At the r2SCAN on HSE06 geometries level, F_O–Sc_Hf in hafnium(IV) oxide in Pca21, #29 (charge -1, spin 1/2, on the O site with 3 Hf at a mean 2.10 Å, about C1 symmetry, nucleus: O with 4 Hf at 2.11 to 2.25 Å, 2.25 Å from the atom with the most spin) (remark: this charge is never the stable one; the electron may be partly the host's own) shows a ¹⁷O C_Q of 1.11 MHz and an integrated spin magnetization in the atom's Voronoi volume of 0.089 electrons.
At the r2SCAN on HSE06 geometries level, Zn_Ti in anatase titanium(IV) oxide (charge -1, spin 1/2, about C2v symmetry, nucleus: O with 3 Ti at 1.92 to 1.99 Å, 2.7 Å from the atom with the most spin, mean of 4 alike) (remark: this charge is never the stable one) shows a ¹⁷O C_Q of -1.01 MHz and an integrated spin magnetization in the atom's Voronoi volume of 0.046 electrons.
At the HSE06 level, La_Al–Si_Al in alpha-aluminum(III) oxide in R-3c, #167 (charge 0, spin 1/2, about C1 symmetry, nucleus: O with 1 Si at 1.69 Å and 3 Al at 1.89 to 2.10 Å, 1.69 Å from the atom with the most spin) (remark: this charge is never the stable one; the sign means little, as η is near 1) shows a ¹⁷O C_Q of -3.03 MHz and an asymmetry parameter η of 0.95.
At the r2SCAN on HSE06 geometries level, Hg_Mg in magnesium monoxide in Fm-3m, #225 (charge -1, spin 1/2, about Oh symmetry, nucleus: O with 5 Mg at 1.93 to 2.12 Å and 1 Hg at 2.36 Å, 2.36 Å from the atom with the most spin, mean of 6 alike) shows a ¹⁷O C_Q of 0.21 MHz and an integrated spin magnetization in the atom's Voronoi volume of 0.084 electrons.